At the hybrid DFT (HSE06) level, C18H18N4O4 [#2] shows a calculated band gap of 3.40 eV.
According to DFT (r2SCAN), Tl2CrPu3O12 [C2/m] has a calculated band gap of 0.57 eV.
According to GW (G0W0 from r2SCAN), ordered Ga0.5Al0.5Sb [#160] has a calculated band gap of 1.19 eV.
According to hybrid DFT (HSE06), BaUO2(PO4)F [P21/c] has a calculated band gap of 4.27 eV.
According to hybrid DFT (HSE06), C4H7CdN3O6S [#2] has a calculated band gap of 4.25 eV.
According to hybrid DFT (HSE06), Fr2NaLuBr6 [Fm-3m] has a calculated band gap of 5.58 eV.
At the DFT (r2SCAN) level, La2Ag3Al4Sn [P-4m2] shows a calculated band gap of 0.00 eV.
According to hybrid DFT (HSE06), CaCsHF2 [#123] has a calculated band gap of 5.60 eV.
At the hybrid DFT (HSE06) level, Fe3GeC [C2/c] shows a calculated band gap of 0.00 eV.
According to hybrid DFT (HSE06), ordered Cd0.2Zn0.8O [#119] has a calculated band gap of 1.89 eV.
According to hybrid DFT (HSE06), Ba3Ti4O9 [C2] has a calculated band gap of 1.67 eV.
According to hybrid DFT (HSE06), Ce3Pm4YN8 [R-3m] (remark: 4f levels left out) has a calculated band gap of 0.00 eV.
At the hybrid DFT (HSE06) level, LaGeI [#164] shows a calculated band gap of 0.00 eV.
According to r2SCAN+rVV10, Sn2Cs2Se5 [#15] has a calculated band gap of 1.28 eV.
According to DFT (r2SCAN), Mn21Nb2B6 [#225] has a calculated band gap of 0.00 eV.
According to hybrid DFT (HSE06), Hf3PbRb2O8 [#160] has a calculated band gap of 4.92 eV.
At the DFT (r2SCAN) level, SnScAuSeS2 [#63] shows a calculated band gap of 0.44 eV.
At the hybrid DFT (HSE06) level, Ba3Mo2O18P4 [#2] shows a calculated band gap of 2.81 eV.
According to DFT (r2SCAN), plumbic oxide [#87] has a calculated band gap of 0.70 eV. When PbO2 (β, P42/mnm) is measured, the optical gap is 1.7 eV.
According to hybrid DFT (HSE06), ZnBeS2 [P3m1] has a calculated band gap of 4.22 eV.
According to hybrid DFT (HSE06), Sr4Se3 [#166] has a calculated band gap of 0.00 eV.
At the r2SCAN+U level, plutonium(III) oxybromide [#129] shows a calculated band gap of 1.21 eV.
According to DFT (r2SCAN), SrNi3Cu9 [C2/m] has a calculated band gap of 0.00 eV.
According to hybrid DFT (HSE06), Ac2CeCs3O6 [#12] has a calculated band gap of 1.71 eV.
At the hybrid DFT (HSE06) level, SnTiZrO6 [#102] shows a calculated band gap of 3.70 eV.
According to hybrid DFT (HSE06), LiScP2S6 [P-31c] has a calculated band gap of 3.05 eV.
At the hybrid DFT (HSE06) level, Sr2FeSbO6 [C2/m] shows a calculated band gap of 3.49 eV.
At the hybrid DFT (HSE06) level, Ca2VO7As [#8] shows a calculated band gap of 5.28 eV.
According to DFT (r2SCAN), Sn3ZnTi5 [#193] has a calculated band gap of 0.00 eV.
At the hybrid DFT (HSE06) level, LiSbS2 [R-3] shows a calculated band gap of 1.93 eV.
According to hybrid DFT (HSE06), FeIn2TiO6 [P1] has a calculated band gap of 1.87 eV.
At the r2SCAN+rVV10 level, TaI2Br3 [#59] shows a calculated band gap of 2.09 eV.